crystal; space group; method; remark; computed Eg [eV]
Rb15Ag8Tb8CuCl48; R3; DFT (PBEsol); 4f levels left out; 3.0